Simulation summary

P on Si's site with added H near the interface of HfO2 on Si(001), 8.5 Å into the Si from interface 1, the upper (001) face of Si against HfO2 by TASK (remark: one site in one model; the passivant doesn't stay bonded at the defect; the same calculation in HSE06 missed its lab check) => transition level above valence band of Si (+2/0) 0.02 eV
O vacancy close to the Si(001)/Si4O5N2 interface, 0.6 Å into the amorphous Si4O5N2 from interface 1 by HISS (remark: one site in one model; one charge is only metastable; the same calculation in HSE06 missed its lab check) => transition level above valence band of Si (+2/0) -0.14 eV, transition level above valence band of Si (+1/0) -0.35 eV, transition level above valence band of Si (0/-1) 1.78 eV, transition level above valence band of Si (-1/-2) 2.35 eV
Si vacancy near the SiO2/Si(111) interface, 4.7 Å into the Si from interface 2, at a site bonded to 4 Si by HSE06 hybrid DFT (remark: one site in one model; one charge is only metastable; a nearby site is lower; a lower state of another sort isn't counted; includes a wider rearrangement of the stack; its rebonding leaves an atom further out short of a bond; not converged with the cell's size; this method missed its lab check) => transition level above valence band of Si (+2/+1) -0.21 eV, transition level below conduction band of Si (+2/+1) 1.34 eV, transition level above valence band of amorphous SiO2 (+2/+1) 3.43 eV, transition level below conduction band of amorphous SiO2 (+2/+1) 4.04 eV
O vacancy near the interface of HfO2/SiO2 on Si(001) (model 2), 1.0 Å into the amorphous SiO2 from interface 3, the second interface of SiO2 with HfO2, at a site bonded to 2 Si by HISS (remark: one site in one model; one charge is only metastable; the same calculation in HSE06 missed its lab check) => transition level above valence band of Si (+1/0) -0.43 eV
interstitial H near the interface of Si2N2O on Si(001), 0.1 Å into the amorphous Si2N2O from interface 2, bonded to 1 N at charge +1, bonded to 1 Si at charge -1 by r2SCAN meta-GGA (remark: one site in one model; one charge is only metastable; its depth differs with its charge; the same calculation in HSE06 missed its lab check) => transition level above valence band of Si (+1/0) 1.12 eV
interstitial H in the Al2O3/Si(001) interface region, 0.8 Å into the Si from interface 1, the upper (001) face of Si against Al2O3, bonded to 1 O at charge +1, bonded to 1 Si at charge -1 by HISS (remark: one site in one model; one charge is only metastable; its rebonding leaves an atom further out short of a bond; its depth differs with its charge; the same calculation in HSE06 missed its lab check) => transition level above valence band of Si (+1/-1) 1.55 eV
interstitial O near the interface of ZrO2/SiO2 on Si(001), 0.9 Å into the amorphous SiO2 from interface 1, the upper (001) face of Si against SiO2, bonded to 2 Si at charge +1, bonded to 2 Si at charge -2 by r2SCAN meta-GGA (remark: one site in one model; a metastable level in HSE06; its rebonding leaves an atom further out short of a bond; the defect moves or rebonds away from this site; not converged with the cell's size; the same calculation in HSE06 missed its lab check) => transition level above valence band of Si (0/-1) 0.58 eV
interstitial H in the Si3N4/Si(001) interface region, 1.5 Å into the amorphous Si3N4 from interface 2, bonded to 1 N at charge +1, bonded to 1 Si at charge -1 by r2SCAN meta-GGA (remark: one site in one model; one charge is only metastable; the H stays a proton, with its electrons on the stack's own atoms; the same calculation in HSE06 missed its lab check) => transition level above valence band of Si (+1/0) 1.64 eV
V_O+H near the interface of the Hf0.5Zr0.5O2/SiO2/Si(001) stack, 0.1 Å into the amorphous SiO2 from interface 2, the first interface of SiO2 with Hf0.5Zr0.5O2 by HSE06 hybrid DFT (remark: one site in one model; a metastable level; the passivant doesn't stay bonded at the defect; its depth differs with its charge; this method missed its lab check) => transition level above valence band of Si (+3/+2) 0.70 eV